Simulation summary

Calculations on vanadium at the Ta position in trigonal WTaS3Se (space group P3m1, No. 156) (1-in-4 replacement) with PBE+D3(BJ) yield a ΔE_sub of 0.3 eV. With r²SCAN+rVV10, we obtain for In at the Si position (In_Si) in tetragonal Ru2LuSi2 (space group I4/mmm, No. 139) (1-in-10 replacement) a ΔE_sub of 2.8 eV. With PBE, we obtain for P at the O position (P_O) (next to 2 Nb) in monoclinic NbTaO5 (space group P2/m, No. 10) (1-in-20 replacement) a ΔE_sub of 6.8 eV. Calculations on Pb substituting for Sn in δ-AuSn (space group P63/mmc) (1 in 16) with PBE (remark: doubtful: it includes the strain energy of another functional's geometry) yield a ΔE_sub of 0.2 eV. Calculations on Sn at the Sb position (Sn_Sb) (site 1 of 3) in a sheet of BiSb3Se6 (1-in-6 replacement) with r2SCAN yield a ΔE_sub of -0.1 eV. Calculations on Sb at the Te position (Sb_Te) (site 2 of 3) in trigonal MoWSeTe3 (space group P3m1, No. 156) (1-in-12 replacement) with rev-vdW-DF2 yield a ΔE_sub of 1.0 eV. With PBE, we obtain for As at the Te position (As_Te) in rhombohedral SnPbSTe (space group R3m, No. 160) (1-in-7 replacement) (remark: doubtful) a ΔE_sub of 0.7 eV. With r2SCAN, we obtain for Ba at the Sr position (Ba_Sr) in tetragonal Al4Sr (space group I4/mmm, No. 139) (1-in-5 replacement) a ΔE_sub of -0.1 eV. With SevenNet-0 (machine-learned potential), we obtain for Ge at the Bi position (Ge_Bi) in tetragonal Bi2O2Se (space group I4/mmm, No. 139) (1-in-10 replacement) a ΔE_sub of 0.2 eV. With r²SCAN+D3(BJ)-ATM+SOC, we obtain for Li at the Mg position (Li_Mg) (site 2 of 2) in monoclinic Zn3CdMg2O6 (space group Cm, No. 8) (1-in-6 replacement) (remark: doubtful: it includes the strain energy of another functional's geometry) a ΔE_sub of 3.6 eV. With PBE+D3, we obtain for Cd at the Au position (Cd_Au) (2-fold site) in monoclinic Au2P3 (space group C2/m, No. 12) (1-in-12 replacement) (remark: doubtful: it includes the strain energy of another functional's geometry) a ΔE_sub of 0.2 eV. With SCAN, we obtain for O substituting for N (site 1 of 2) in beta-Si3N4 (space group P63/m) (1 in 16) (remark: doubtful: it includes the strain energy of another functional's geometry) a ΔE_sub of 1.6 eV.